Within HISS, tetragonal Sc2Mg2N2SO (No. 139) (remark: doubtful: the cell and its end members may not have kept one structure) is found to have an excess enthalpy over a mechanical mixture of P4/mmm MgScNO and P4/mmm MgScNS of 56.34 meV per atom.